When CuSrGe (space group I4<sub>1</sub>md) is calculated with HSEsol, the DOS within ~0.2 eV of E<sub>F</sub> is 0.382 states/eV per atom.